{"formula": "Ta3WMo2", "sg": "No. 38", "case": "neutral vacancy on the tantalum sublattice (next to 4 Mo, 8 Ta and 2 W), vs. pure elements, 24 atoms/cell", "xc": "r2SCAN+SOC", "remark": "doubtful: it includes the strain energy of another functional's geometry", "formation energy [eV]": 3.63}
{"formula": "NbW2S6", "case": "neutral S-on-W antisite (site 1 of 2) in a sheet, 27-atom cell, from the pure elements", "xc": "MACE-MPA-0 (machine-learned potential)", "formation energy [eV]": 4.38}
{"formula": "TiTaC2", "sg": "No. 166", "case": "neutral antisite titanium on the tantalum sublattice, vs. pure elements, 28 atoms/cell", "xc": "r²SCAN", "formation energy [eV]": -0.65}
{"formula": "InAlPAs", "sg": "No. 156", "case": "neutral antisite aluminum on the indium sublattice, vs. pure elements, 36 atoms/cell", "xc": "GGA-PBEsol", "formation energy [eV]": -0.71}
{"formula": "NbWSe2Te2", "sg": "P3m1", "case": "neutral Se-on-Te antisite (next to 3 W), 24-atom cell, from the pure elements", "xc": "rev-vdW-DF2", "formation energy [eV]": -0.74}
{"formula": "TaSi2", "sg": "No. 153", "case": "neutral vacancy on the tantalum sublattice, tantalum-rich, 27 atoms/cell", "xc": "MACE-MPA-0 (machine-learned potential)", "formation energy [eV]": 3.40}
{"formula": "InGaSe2", "sg": "P63mc", "case": "neutral Ga-on-In antisite, 32-atom cell, from the pure elements", "xc": "PBE+D3(BJ)", "formation energy [eV]": -0.23}
{"formula": "GeSi5N8", "sg": "No. 82", "case": "neutral antisite germanium on the silicon sublattice (site 1 of 2), vs. pure elements, 28 atoms/cell", "xc": "SevenNet-0 (machine-learned potential)", "formation energy [eV]": 2.20}
{"formula": "Ti3Ta3Al2C4", "sg": "No. 156", "case": "neutral carbon self-interstitial, vs. pure elements, 48 atoms/cell", "xc": "r²SCAN", "formation energy [eV]": 0.84}
{"formula": "Mg2GeSiN4", "sg": "P21", "case": "neutral Ge-on-Si antisite, 32-atom cell, from the pure elements", "xc": "PET-OMat-S (machine-learned potential)", "formation energy [eV]": 2.44}
{"formula": "Mg3FeB8", "sg": "Cmmm", "case": "neutral Mg vacancy (site 2 of 2), 24-atom cell, from the pure elements", "xc": "MS2", "remark": "doubtful: it includes the strain energy of another functional's geometry", "formation energy [eV]": 2.27}
{"formula": "InGaAsSb", "sg": "No. 156", "case": "neutral antisite antimony on the gallium sublattice, vs. pure elements, 36 atoms/cell", "xc": "GGA-PBE", "remark": "doubtful: it includes the strain energy of another functional's geometry", "formation energy [eV]": 1.99}